{"compound": "La2MnScS6", "space_group": "P21/c", "method": "r2SCAN", "VB1–VB2 splitting in the spin channel of the VBM [eV]": 0.03}
{"compound": "Fr4RuO4", "space_group": "I4/m, no. 87", "method": "r2SCAN+rVV10", "VB1–VB2 splitting in the spin channel of the VBM [eV]": 0.00}
{"compound": "Ra2CmSbO6", "space_group": "Fm-3m, no. 225", "method": "r2SCAN", "VB1–VB2 splitting in the spin channel of the VBM [eV]": 0.16}
{"compound": "Sr2Cu2TeO6Br2", "space_group": "P21/c, no. 14", "method": "r2SCAN", "VB1–VB2 splitting in the spin channel of the VBM [eV]": 0.00}
{"compound": "Tl3NpSb2Se6", "space_group": "C2/m, no. 12", "method": "r2SCAN+rVV10", "VB1–VB2 splitting in the spin channel of the VBM [eV]": 0.19}
{"compound": "CuFe2Cl6", "space_group": "Cc, no. 9", "method": "r2SCAN+U+rVV10", "VB1–VB2 splitting in the spin channel of the VBM [eV]": 0.03}
{"compound": "TlFeNpO6", "space_group": "P-31c", "method": "r2SCAN", "VB1–VB2 splitting in the spin channel of the VBM [eV]": 0.00}
{"compound": "wurtzite cobalt(II) oxide", "space_group": "P63mc, no. 186", "method": "r2SCAN+U", "VB1–VB2 splitting in the spin channel of the VBM [eV]": 0.07}